Simulation summary

r²SCAN run on orthorhombic In2Ga3AlP6 (Pmm2) finished: formation energy = -0.49 eV per atom
r2SCAN+D3(BJ)-ATM run on Sr2Ag4Ga2SnSi (C2) finished: formation energy = -0.30 eV per atom
PBEsol run on orthorhombic PdSbSe (Pmn2_1) finished: formation energy = -0.42 eV per atom
PBEsol run on tetragonal Fr2LuAgI2Br4 (I4/mmm) finished: formation energy = -1.55 eV per atom
PET-OMAD-S (machine-learned potential) run on cubic V6RhSi (Pm-3) finished: formation energy = -0.44 eV per atom
PET-OMAD-S (machine-learned potential) run on tetragonal AlAs (P4_2/mnm) finished: formation energy = -0.36 eV per atom [measured: AlAs (cubic, F-43m): formation enthalpy = -116.3 kJ/mol (298 K)]
r²SCAN run on NaIBr2 (R-3m) finished: formation energy = -1.06 eV per atom
r2SCAN+D3(BJ)-ATM run on In3AlAsSb3 (Pm) finished: formation energy = -0.24 eV per atom
vdW-DF-C09 run on GaAlNSb (Pmn21) (remark: doubtful: it includes the strain energy of another functional's geometry) finished: formation energy = -0.28 eV per atom
optB88-vdW run on hexagonal Lu2Sn (P6_3/mmc) (remark: doubtful: it includes the strain energy of another functional's geometry) finished: formation energy = -0.46 eV per atom
optB88-vdW run on GaNbO4 (I-4) (remark: doubtful: it includes the strain energy of another functional's geometry) finished: formation energy = -2.44 eV per atom
SevenNet-l3i5 (machine-learned potential) run on orthorhombic Cs2Pd3Se4 (Fmmm) finished: formation energy = -0.76 eV per atom
PBEsol run on Zn4STe3 (R3m) finished: formation energy = -0.46 eV per atom
optB88-vdW run on rhombohedral Nb2AgC (R-3m) finished: formation energy = -0.29 eV per atom
r2SCAN+D3(BJ) run on Sn3STe2Se3 (P1) (remark: doubtful: it relaxed to a cell whose proportions differ from the given one's by over 8%) finished: formation energy = -0.35 eV per atom
r2SCAN+SOC run on TaTiW2 (P2/m) finished: formation energy = -0.02 eV per atom
MS2 run on cubic TaPtIn (F-43m) finished: formation energy = -0.39 eV per atom
HSE06 run on tetragonal SrIrPdGa2 (I-4m2) (remark: doubtful: it includes the strain energy of another functional's geometry) finished: formation energy = -0.71 eV per atom
PET-MAD-S 1.6 (machine-learned potential) run on monoclinic Ca4P2IBr (P2/m) finished: formation energy = -1.77 eV per atom
LDA run on tetragonal Ta4AlSi (I422) finished: formation energy = -0.37 eV per atom
LDA run on monoclinic CuAl2Se3I (Cm) (remark: doubtful: it includes the strain energy of another functional's geometry) finished: formation energy = -0.72 eV per atom
LDA run on trigonal Cd3BeS3Te (P3m1) (remark: doubtful: it includes the strain energy of another functional's geometry) finished: formation energy = -0.53 eV per atom
RPA@PBEsol run on cubic CrFeCoSi (F-43m) (remark: doubtful: it includes the strain energy of another functional's geometry) finished: formation energy = -0.18 eV per atom
PBEsol+D3 run on tetragonal Na2CdO2 (I4/mmm) finished: formation energy = -1.33 eV per atom
LDA run on triclinic AuInTe2 (P1) (remark: doubtful: it includes the strain energy of another functional's geometry) finished: formation energy = -0.10 eV per atom
RPA@r2SCAN run on CdIrNiPb (F-43m) finished: formation energy = 0.23 eV per atom
optB88-vdW run on Cs2HfCl4Br2 (I4/mmm) finished: formation energy = -2.25 eV per atom
r2SCAN+rVV10 run on monoclinic ZnN2 (C2/m) finished: formation energy = 0.22 eV per atom
HSE06 run on orthorhombic RuB (Immm) (remark: doubtful: it includes the strain energy of another functional's geometry) finished: formation energy = -0.44 eV per atom
PET-OMat-S (machine-learned potential) run on cubic MgPtAs (F-43m) finished: formation energy = -0.60 eV per atom
HSE06 run on FeZr2 (I4/mcm) finished: formation energy = 0.30 eV per atom
vdW-DF2 run on monoclinic Mg2Zn3CdSe2Te4 (C2) finished: formation energy = -0.76 eV per atom